Calculated properties

CsCdInTe3 (C2/c); r2SCAN+rVV10, corrected for spin-orbit coupling; computed smallest direct band-gap energy Eg,dir 1.48 eV; vs observed: band gap 1.78 eV (direct)